{"formula": "Cs₂VIBr₅", "sg": "I4mm", "xc": "r2SCAN+U+rVV10", "hull distance [meV atom⁻¹]": 69, "density ρ [g cm⁻³]": 4.52, "E_form (SOC) [eV per atom]": -1.373}